orthorhombic SnAg3 | r²SCAN | r2SCAN resistivity of a square wire of width 8 nm at room temperature 20.2 uOhm cm
ReHfSi [P-62m] | r²SCAN | r2SCAN resistivity of a square wire of width 8 nm at room temperature 39.0 uOhm cm
V3N2 [R-3c] | r²SCAN | r2SCAN resistivity of a square wire of width 8 nm at room temperature 65.6 uOhm cm
MoB [I41/amd] | r²SCAN | r2SCAN resistivity of a square wire of width 8 nm at room temperature 23.7 uOhm cm
Nb2ZrC2 [R-3m] | r²SCAN | r2SCAN resistivity of a square wire of width 8 nm at room temperature 40.3 uOhm cm
BiZr [Cmcm] | r²SCAN | r2SCAN resistivity of a square wire of width 8 nm at room temperature 110.5 uOhm cm
NbTi4C4 [C2/m] | r²SCAN | r2SCAN resistivity of a square wire of width 8 nm at room temperature 35.7 uOhm cm
RuLaSi3 [I4mm] | r²SCAN | r2SCAN resistivity of a square wire of width 8 nm at room temperature 33.8 uOhm cm
Nb3Te2 [I4/mmm] | r²SCAN | r2SCAN resistivity of a square wire of width 8 nm at room temperature 34.9 uOhm cm
heazlewoodite (nickel subsulfide) | r²SCAN | r2SCAN resistivity of a square wire of width 8 nm at room temperature 35.0 uOhm cm
Ca2Cu3AlGe4 [C222] | r²SCAN | r2SCAN resistivity of a square wire of width 8 nm at room temperature 35.7 uOhm cm
Nb3Rh [Pm-3n] | r²SCAN | r2SCAN resistivity of a square wire of width 8 nm at room temperature 45.2 uOhm cm